Calculations on FeMnNi₆ (P4/mmm) (ε_[001] = +1%, uniaxial) with DFT-LDA yield a DOS near EF (about ±0.2 eV) of 0.917 states/eV per atom, a spin polarization P close to the Fermi level of -11.77 %, a maximum spin magnetic moment on a single atom of 2.950 μ_B, a strain energy per atom of 0.623 meV/atom and a uniaxial stress (+ tensile, − compressive) of 1.945 GPa. With DFT (PBE), we obtain for In4PbSi (R3m) a DOS near EF (about ±0.2 eV) of 0.413 states/eV per atom. With RPBE, we obtain for MnCuZnAl (P4mm) (at 8 GPa) a DOS near EF (about ±0.2 eV) of 0.423 states/eV per atom, a Fermi-surface average of vF of 4.501 10⁵ m/s, a spin polarization P close to the Fermi level of -25.47 % and a maximum spin magnetic moment on a single atom of 2.428 μ_B. Calculations on MoN (P6₃/mmc) with r2SCAN meta-GGA yield a DOS near EF (about ±0.2 eV) of 0.352 states/eV per atom. Calculations on NaO₂W (R-3m) with r2SCAN meta-GGA yield a DOS near EF (about ±0.2 eV) of 0.208 states/eV per atom and a Fermi-surface average of vF of 7.262 10⁵ m/s. With r2SCAN meta-GGA, we obtain for B2 AuLi a DOS near EF (about ±0.2 eV) of 0.216 states/eV per atom. With revPBE+D3(BJ), we obtain for Ag₃Cu₃Sn₂ (Pmm2) ((001) in-plane biaxial strain of -0.75%) a DOS near EF (about ±0.2 eV) of 0.269 states/eV per atom. With WC, we obtain for Pt (Fm-3m) a DOS near EF (about ±0.2 eV) of 1.816 states/eV per atom, a Fermi-surface average of vF of 4.212 10⁵ m/s, a modulus of rigidity (Hill average) of 55.98 GPa, an E_VRH of 157.3 GPa, an elastic stiffness constant C11 of 326.5 GPa and an elastic stiffness constant C12 of 252.4 GPa. Experimentally, it has a shear modulus of 61 GPa (polycrystal, 291 K, pure, cast), a Young's modulus of 171 GPa (298 K, commercially pure), a C11 of 346.7 GPa (fcc, 298 K) and a C12 of 250.7 GPa (cubic, single crystal).